First-principles data

Task: estimate the PBEsol+U+V result for MnNbO4 [I41md] (element: Mn).
Answer: mean U by linear response 7.71 eV, mean V to the ligands by linear response 1.34 eV and d share of the valence-band top by PBEsol+U+V 23 %

Task: estimate the PBEsol+U+V result for Ba2MgMoO6 [Fm-3m] (element: Mo).
Answer: mean U by linear response 4.81 eV, mean V to the ligands by linear response 1.63 eV and d share of the valence-band top by PBEsol+U+V 0.0 %